Simulation summary

r2SCAN with HSE06 band edges gives Si at an interstitial site in ferroelectric lithium tantalate (growth conditions chosen to minimise the dopant's formation energy, Si chemical potential -0.76 eV referenced to the element) (remark: a lower state may be missing; not checked against measurements) a ΔE_f(q = +2) with the Fermi energy at the VBM of -5.38 eV.
LAK on r2SCAN geometries gives a Ga atom (neighbours O at 1.81, 1.82, 1.86 and 1.90 Å; nearest metal Zn at 3.09 Å; 2.46 Å from the defect) at interstitial H (charge +1; as a hydroxyl; nearest metals Ga at 2.5 Å, Ga at 2.6 Å, In at 2.6 Å, Ga at 2.9 Å and Zn at 3.1 Å) in glassy InGaZnO4 (remark: such values missed their lab check; a learned potential made the glass) a ⁷¹Ga C_Q of -18.0 MHz and a η_Q of 0.33.
HSE06-D3(BJ)//r2SCAN+rVV10 predicts that the etch step (*Ge)2(*GeH)Ge(OH) + HF(g) + H2O(g) → (*Ge)2(*GeH)GeF + H2O(g) + H2O(g) (HF replacing OH, with H2O as the proton's relay) on Ge(100)-(2×1) with one OH and one H on each dimer, all OH on the same side of the dimer row (at a site where one Ge atom starts bonded to O at 1.80, Ge at 2.44, Ge at 2.45, Ge at 2.51 Å, 1.28 nm² cell) (remark: r2SCAN+rVV10 missed its lab check on barriers) has an E_a from the adsorbed state of 0.62 eV, an apparent activation barrier relative to the separated reactants of -0.70 eV, a reverse barrier from the adsorbed products of 0.36 eV and an overall barrier including desorption (largest rise from any state to a later one) of 1.08 eV.
r2SCAN-D4//ωB97X-D3(BJ) gives the gas-phase dissociative electron attachment e⁻ + NMe3 → NMe2 + CH3⁻ (parent molecule: trimethylamine) (remark: not checked against measurements) a thermochemical threshold E_th(0 K) of 3.02 eV.
HSE06 ΔSCF on r2SCAN+rVV10 geometries predicts that an O atom (in CH3O3S; bonded to S; accepting an H bond from O; one of 2 alike) of reacted MeSO3H (split into CH3O3S (on Al) and H (on O)) on amorphous Al2O3 with 7.2 OH per nm² (coverage 0.90 per nm²) (remark: its lab check passed, but had no case like this; one small patch, and a learned potential made the glass; the surface is metastable, as it has a lower form; other products may be lower) has an E_B(O 1s) (adsorbate-free surface E_vac = 0, calibrated to one experimental line) of 537.40 eV and an O 1s BE shift from the substrate signal of 1.41 eV.
TASK on r2SCAN geometries predicts that heavily doped β-Ga2O3 (C2/m) in which W occupies 1.67% of the Ga positions (N_W = 6.3×10²⁰ cm⁻³) (periodic neutral impurity centers of C_1h symmetry, 6 O in the first coordination shell, pristine r2SCAN lattice vectors, non-SOC calculation) (remark: not checked against measurements) has a CB group velocity divided by that of the pristine host, corrected for supercell folding and taken at the level one electron per impurity atom would reach of 0.99, an unfolded CB spectral weight at E_F assuming 1 e⁻ per dopant of 98 %, a contribution of tungsten orbitals to the conduction band at the hypothetical Fermi surface for one electron per dopant of 0.5 % and a percentage contribution of the replaced atom to the undoped conduction band, at the level it would fill to if each dopant gave one electron of 0.9 %.
PBE0-D3(BJ)//ωB97X-D3(BJ) predicts that the gas-phase dissociative electron attachment e⁻ + InH2(hmds) → InH(hmds) + H⁻ (hmds: bis(trimethylsilyl)amido) (remark: not checked against measurements) has a thermochemical threshold E_th(0 K) of 2.25 eV.
transition-state theory on r2SCAN+rVV10 predicts that the reaction Si2H6(g) → SiH3* + SiH3* (dissociative adsorption; the two halves go to facing atoms of two dimer rows) at whichever two nearby dimer atoms give the lowest path (bare Si and bare Si) on clean Si(001)-2×1, strained by −3.0% in its plane (2.22 nm² cell) (remark: this method missed its lab check on barriers; a state with two lone dangling bonds may have a lower, spin-polarized form) has a common logarithm of the rate constant in s⁻¹ for the adsorbed reactant to cross the barrier at 800 °C of 9.7 and a common logarithm of the rate constant in s⁻¹ for the adsorbed reactant to cross the barrier at 1000 °C of 10.1.
r2SCAN meta-GGA gives an O atom (bonded to 2 Ga and 1 Zn; 2.86 Å from the defect) at interstitial H (charge +1; as a hydroxyl; nearest metals Ga at 2.4 Å, Ga at 2.5 Å, Ga at 2.5 Å, Zn at 2.6 Å and Zn at 2.7 Å) in amorphous Ga-Zn oxide (Ga:Zn = 1:1) (remark: not checked against measurements; a learned potential made the glass; without the cell's charged background, about 0.2 eV higher per unit of positive charge; with the core hole its sign may differ) an initial-state oxygen 1s core-electron binding energy minus its mean value in the film without defects of 0.54 eV and an O 1s binding energy shift in the initial-state approximation, relative to the same atom without the defect of 0.14 eV.
r2SCAN meta-GGA predicts that the Σ43 (335)[1-10] symmetric tilt grain boundary in fcc Ir has a smallest distance between two Ir atoms of 2.59 Å.
LAK on r2SCAN geometries gives an O atom (bonded to 1 In, 1 Ga and 2 Zn; 2.57 Å from the defect) at an O vacancy holding one H (charge +1; as H on metal; the missing O was bonded to 1 In, 1 Ga and 2 Zn; nearest metals Zn at 1.9 Å, Zn at 1.9 Å, In at 2.3 Å, Ga at 2.9 Å and Ga at 3.6 Å) in amorphous In-Ga-Zn oxide (In:Ga:Zn = 1:1:2) (remark: such values missed their lab check; a learned potential made the glass; the sign means little, as η is near 1) a ¹⁷O quadrupolar coupling constant C_Q of -1.96 MHz.
r2SCAN+rVV10 predicts that a substrate-free HfO2 film 8 cation layers thick, cut parallel to the (100) plane of the tetragonal P42/nmc crystal (indexed with a = 3.6 Å, b = 3.6 Å, c = 5.2 Å, coverage of 1 NH3 per 37 Å² on each surface) (remark: not checked against measurements; it may have no barrier to the lower form; sensitive to the arrangement of H; only metastable) has a magnitude of the vacuum potential step across the slab of 0.00 eV.
rev-vdW-DF2 gives the Ni(cyclo[CCHCHCHCH])(CH2CHCH2) surface species on (111)-oriented nickel a nearest-neighbour distance from adsorbate Ni to surface Ni of 2.39 Å, a shortest C-Ni distance (adsorbate C, surface Ni) of 1.97 Å, a length of the longest Ni-C bond within the adsorbed species of 2.11 Å and a maximum C–C bond distance in the adsorbate of 1.48 Å.
r2SCAN+rVV10//rev-vdW-DF2 gives the reaction Cu(CH3)* + H* → Cu* + CH4* on Al-terminated θ-CuAl2(001) (remark: the same calculation in rev-vdW-DF2 missed its lab check; the saddle is only one stage's, and another may be higher; a lower minimum lies just before the saddle; DFT didn't follow the whole path) a reaction barrier referenced to the separately adsorbed reactants of 0.62 eV.
r2SCAN+rVV10 gives Ag5 cluster adsorbed on the bare WC(0001) surface with W termination (putative global minimum, unreacted with the surface) (remark: this method missed its lab check; a larger cell may hold a lower, longer shape) a single-atom removal energy, referenced to an isolated adatom on the surface of 0.12 eV.
HSE06 hybrid DFT gives wurtzite-type Al0.67Sc0.33N with boron substituted on 16.7% of the cation sites (σ = 0, single SQS configuration, Al24Sc16B8N48) (remark: the same calculation in r2SCAN+rVV10 missed its lab check) an ε∞ (E ⊥ c) of 4.99 and an ε_zz^∞ (z ∥ c) of 5.08.